Calculated properties

Calculations on Rh3SiB in P21/m with r2SCAN yield an average Bader volume per Rh atom of 14.7 Å^3, an average Bader volume per Si atom of 9.7 Å^3 and an average Bader volume per B atom of 6.2 Å^3.
Calculations on the rubidium thallium cobalt bromide RbTlCo2Br8 in P-1 with r2SCAN+U+rVV10 yield an average Bader volume per Rb atom of 30.3 Å^3, an average Bader volume per Tl atom of 32.2 Å^3, an average Bader volume per Co atom of 12.6 Å^3 and an average Bader volume per Br atom of 38.6 Å^3.
Calculations on the Ca-Pt-Sn compound CaPt4Sn in F-43m with r2SCAN yield an average Bader volume per Ca atom of 12.2 Å^3, an average Bader volume per Pt atom of 19.6 Å^3 and an average Bader volume per Sn atom of 19.8 Å^3.
Calculations on CrRh2 in P63/mmc with r2SCAN yield an average Bader volume per Cr atom of 10.3 Å^3 and an average Bader volume per Rh atom of 15.1 Å^3.
With r2SCAN, we obtain for CaCuO(AsO4) in P212121 an average Bader volume per Ca atom of 12.4 Å^3, an average Bader volume per Cu atom of 8.8 Å^3, an average Bader volume per As atom of 7.6 Å^3 and an average Bader volume per O atom of 14.3 Å^3.
Calculations on strontium imide in Pnma with r2SCAN yield an average Bader volume per Sr atom of 18.0 Å^3, an average Bader volume per N atom of 19.6 Å^3 and an average Bader volume per H atom of 4.0 Å^3.
With r2SCAN, we obtain for the Sr-Zn-Ga compound SrZn6Ga2 in P4/mmm an average Bader volume per Sr atom of 18.6 Å^3, an average Bader volume per Zn atom of 16.0 Å^3 and an average Bader volume per Ga atom of 21.0 Å^3.
With r2SCAN, we obtain for the Y-Ni-Sn compound Y3Ni6Sn5 in Immm an average Bader volume per Y atom of 15.7 Å^3, an average Bader volume per Ni atom of 15.1 Å^3 and an average Bader volume per Sn atom of 23.4 Å^3.
Calculations on the La-Pd-Zn compound La2Pd5Zn5 in Pmmm with r2SCAN yield an average Bader volume per La atom of 22.0 Å^3, an average Bader volume per Pd atom of 19.4 Å^3 and an average Bader volume per Zn atom of 15.2 Å^3.
Calculations on the Ca-Ag compound Ca5Ag3 in P63/mcm with r2SCAN yield an average Bader volume per Ca atom of 18.4 Å^3 and an average Bader volume per Ag atom of 48.5 Å^3.
Calculations on MnGa2TeS3 in P1 with r2SCAN yield an average Bader volume per Mn atom of 15.0 Å^3, an average Bader volume per Ga atom of 13.9 Å^3, an average Bader volume per Te atom of 38.9 Å^3 and an average Bader volume per S atom of 29.6 Å^3.
Calculations on the rhodium chromium silicide Rh2CrSi in I4/mmm with r2SCAN yield an average Bader volume per Rh atom of 15.6 Å^3, an average Bader volume per Cr atom of 9.3 Å^3 and an average Bader volume per Si atom of 11.8 Å^3.
Calculations on the lanthanum rhodium germanide LaRh6Ge4 in P-6m2 with r2SCAN yield an average Bader volume per La atom of 19.7 Å^3, an average Bader volume per Rh atom of 16.7 Å^3 and an average Bader volume per Ge atom of 13.4 Å^3.
Calculations on tin monophosphide in P4/mmm with r2SCAN yield an average Bader volume per Sn atom of 23.1 Å^3 and an average Bader volume per P atom of 22.9 Å^3.
Calculations on C16H10S2 in P-1 with r2SCAN+rVV10 yield an average Bader volume per C atom of 12.2 Å^3, an average Bader volume per H atom of 6.2 Å^3 and an average Bader volume per S atom of 25.6 Å^3.
With r2SCAN+rVV10, we obtain for the barium lanthanum telluride BaLaTe4 in C2/m an average Bader volume per Ba atom of 28.0 Å^3, an average Bader volume per La atom of 22.7 Å^3 and an average Bader volume per Te atom of 41.3 Å^3.